Simulation summary

1. monoclinic Se$_2$F [C2/m, No. 12]: rev-vdW-DF2 lowest optical phonon at the zone centre (negative if imaginary) -53.57 cm⁻¹